Calculated properties

alpha-quartz SiO2, defect pair of fluorine at the oxygen position and carbon at the oxygen position, N↑ − N↓ equivalent to 1 μB at q = +2 and 0 μB at q = +1, higher-lying local minimum at q = +1 by DD-r2SCAN (remark: one charge is never the lowest (negative U); a lower electronic state was found; the pair isn't bound at some charges; one vibration describes it poorly; such values missed their lab check) => Huang Rhys factor (charge +2, from the geometry of charge +1) 45, effective phonon energy (charge +2, along the +2/+1 configuration coordinate) 47 meV, Huang Rhys factor (charge +1, from the geometry of charge +2) 63, effective phonon energy (charge +1, along the +2/+1 configuration coordinate) 37 meV, emission width at 0 K (electron capture at charge +2) 0.57 eV, emission width at 0 K (hole capture at charge +1) 0.49 eV